Computed values

Q: What does MS2 give for MoNb2Se8W [No. 25]?
A: The density of states within about 0.4 eV of the Fermi level is 0.405 states/eV per atom.

Q: What does r2SCAN give for Ba3HfPb2O9 [P4/mmm] (remark: doubtful: the average over energy may be far from the value at the Fermi level itself, and can even change the other way)?
A: The density of states within about 0.4 eV of the Fermi level is 0.201 states/eV per atom.